DFT results

We ran WC on a two-dimensional (2D) nanosheet of nickelous oxide and found that its average DOS within approximately ±0.4 eV of the Fermi level is 0.896 states/eV per atom, its near-EF spin polarization is -45.31 % and its largest local spin magnetic moment μ_spin is 0.885 μ_B.